Computed values

When the dissociative attachment of a free electron to BOF$_2$ (gas phase, products BOF⁻ and F) is calculated with ωB97M-V//ωB97X-D3(BJ) (remark: not checked against measurements), the thermochemical threshold E$_{th}$(0 K) is 3.24 eV.

We ran ωB97X-D3(BJ) on the gas-phase abstraction Al(CH3)3 + H → Al(CH2)(CH3)2 + H2 and found that its entropy of reaction at 298 K and 1 bar is 24.6 J/(mol K) and its ZPE correction to ΔH$_{rxn}$ is -6.0 kJ mol⁻¹.

When β-Ga2O3 (C2/m) with Sn on 4.17% of the Ga sites (1.6×10²¹ cm⁻³) (periodic array of neutral dopants, site beside 6 O, at the undoped r2SCAN lattice, site symmetry m, no spin-orbit coupling) is calculated with HSE06 on r²SCAN geometries (remark: not checked against measurements; the Fermi level is uncertain), the ε$_F$ − ε$_c$ is 1.410 eV.

When the reaction benzotriazole → C6H4N3* + H* (by N-H scission) on amorphous Al$_2$O$_3$ surface with an OH density of 7.2 nm⁻² (A = 1.11 nm², P = 10 Pa) is calculated with transition-state theory on HSE06-D3(BJ)//r²SCAN+rVV10 (remark: r2SCAN+rVV10 missed its lab check on sticking probabilities; a higher saddle may lie on the way; includes a surface proton's move; one patch of a glass that a learned potential made; other bonds change too; the slab has a lower form; with estimated vibrations), the log10 k$_{fwd}$ (k$_{fwd}$ in s⁻¹, adsorbed reactant) at 250 °C is 7.8.

When the aqueous oxidation of the Si-Si bond of SiH(OSiH3)(SiH3)-SiH3 (a cluster model of silicon's native oxide) by H2O2 (3 further explicit waters, etchant at 1 mol/L, multistep oxidation) is calculated with PBE0-D3(BJ)/SMD//B3LYP-D4 (remark: this method missed its lab check), the Δ‡G at 25 °C (greatest increase from the reactants or any preceding local minimum) is 81.2 kJ mol⁻¹ and the base-10 logarithm of the per-bond Eyring rate in s⁻¹ at 25 °C and an etchant concentration of 1 mol L⁻¹ is -1.4.

When the reaction Mo(CO)6 → Mo(CO)5* + CO at a full inhibitor layer of pivalic acid (bound by tBuCOOH + NH2* → C5H9O2* + NH3; 3.4 per nm²) on amorphous Si$_3$N$_4$ surface with 4.3 NH$_2$ nm⁻² and 4.3 NH nm⁻² (simulation cell cross-section 1.16 nm²) is calculated with rev-vdW-DF2//r²SCAN+rVV10 (remark: not checked against measurements; from a constrained structure, not a true saddle; its edge-sharing tetrahedra may be unusually reactive; one patch of a glass that a learned potential made; the slab has a lower form), the energy of the transition state with respect to the separated reactants is 5.84 eV, the activation energy from the adsorbed state is 6.15 eV and the increase in TS energy caused by the inhibitor, relative to the uninhibited surface, each at its best site is 5.18 eV.

When substitutional Nb on the Al sublattice at an anti-phase boundary on (110) in NiAl (nickel monoaluminide) (Pm-3m) (R = 1/2[1-11], after in-plane sliding away from the ideal structure) is calculated with r2SCAN meta-GGA (remark: not checked against measurements), the ΔE$_{seg}$ (site adjacent to the fault plane, nearest position, negative = segregation favored) is -0.281 eV.

When La$_3$Ni$_4$Si$_4$ (Immm) (structure optimized with r2SCAN, axes chosen so that c > b > a) is calculated with DFT (PBEsol), the ρ₀λ product along a (constant mean free path approximation) is 12.4 ×10⁻¹⁶ Ω m², the ρ₀λ product along b (constant mean free path approximation) is 13.4 ×10⁻¹⁶ Ω m², the ρ₀λ product along c (constant mean free path approximation) is 20.7 ×10⁻¹⁶ Ω m² and the ρ×λ figure of merit (constant mean free path, from the isotropic average of the conductivity tensor) is 14.7 ×10⁻¹⁶ Ω m².

When an O vacancy (charge +1; the missing O was bonded to 3 Ga and 1 Zn; nearest metals Ga at 1.7 Å, Ga at 2.1 Å, Ga at 2.1 Å, Zn at 2.7 Å and Ga at 3.5 Å) in amorphous ternary oxide containing gallium and zinc in a mole ratio of 5 to 1 is calculated with r2SCAN meta-GGA (remark: not checked against measurements; a learned potential made the glass; this form is never the stable one in HSE06), the In, Ga and H hyperfine-induced ESR width (SD of the full spectrum about its centre) is 63.7 mT, the standard deviation of the complete electron paramagnetic resonance line shape from hyperfine coupling to all indium, gallium and hydrogen nuclei but the single largest contributor is 9.4 mT and the spin participation ratio (as a fraction of a cell of about 170 atoms) is 0.044.

We ran RPBE on a cluster of 5 Ir atoms on the clean β-Mo$_2$N(001) surface (most stable structure located, not reacted with the substrate) (remark: the same calculation in r2SCAN+rVV10 missed its lab check; rests on an intact structure that is metastable against reacting with the surface) and found that its average adatom–adatom binding energy per atom of the cluster, isolated-adatom reference (positive = attractive) is 0.01 eV, its energy to remove one atom from the cluster as an isolated adatom is 0.31 eV, its E/atom above the bulk metal is 0.86 eV, its mean adsorption energy per atom relative to free atoms (positive = exothermic) is 5.67 eV and its splitting energy into 3-atom + 2-atom adsorbed clusters is 1.35 eV.

We ran DD-PBE0 on oxygen vacancy (V_O) in amorphous gallium zinc oxide with Ga:Zn = 1:5 (site average) (remark: a learned potential made the glass; may be too deep; leaves out levels buried in the valence band, so may be too shallow) and found that its occupied KS defect level relative to the CBM, charge state 0 is -2.57 eV.

We ran DD-PBE0 on HSE06 geometries on interstitial Cd in diamond cubic Si (Fd-3m) (charge +1, spin 1/2, about Td symmetry, nucleus: Cd with 10 Si at 2.53 to 2.80 Å, part of the defect and with the most spin) (remark: this charge is never the stable one; probably depends on the cell's size; the isotropic part lacks core polarization) and found that its Fermi contact coupling constant of ¹¹¹Cd is -3406 MHz and its axial hyperfine parameter b of ¹¹¹Cd (defined by A∥ = a + 2b) is 0.00 MHz.

We ran DFT-LDA on Ca-doped polar orthorhombic HfO$_2$ (Pca2₁) with Ca on 3.12% of cation sites and charge-compensating vacancies on 1.56% of O sites ((111) film with ε$_{xx}$ = ε$_{yy}$ = +3% in the film plane, one quasirandom Hf$_{31}$CaO$_{63}$ supercell, monodomain, index 1 for the long axis, index 3 for the polarization direction relative to fluorite) (remark: not checked against measurements; functionals disagree widely) and found that its d33,f (clamped film, out-of-plane) is 3.71 pm/V.

When aluminum at the zirconium position (AlZr) in Pb$_2$ZrTiO$_6$ (PZT 50/50) (R3m) (optimal growth conditions for doping, Al at -6.62 eV and Zr at -9.04 eV on a chemical-potential scale where the pure elements are 0) is calculated with r²SCAN with HSE06 band edges (remark: not checked against measurements), the defect formation energy ΔH$_D$,q (q = +1, E$_F$ = E$_V$) is 1.27 eV, the defect formation energy ΔH$_D$,q (q = -1, E$_F$ = E$_V$) is 1.86 eV and the formation energy ΔE$_f$ with the Fermi level at the center of the bandgap is -0.08 eV.

When wz-GaN:Mg,Hf with 8.33% Mg and 8.33% Hf as percentages of all cation sites ((0001) film, 0% biaxial strain, one Ga$_{40}$Mg$_4$Hf$_4$N$_{48}$ SQS) is calculated with DFT-LDA (remark: not checked against measurements), the √(C$_{33}$^D/ρ) is 7.27 km/s.

When ZrB12 (Fm-3m) is calculated with rev-vdW-DF2 (remark: not checked against measurements), the enthalpy of formation is -0.2 eV per atom.